Formula, Symmetry, Method, "Unsigned on-site spin magnetic moment (Np, w/ SOC) [Bohr magnetons]"
monoclinic Li₂NpZr₂S₆, "C2/m, monoclinic", r²SCAN, 3.29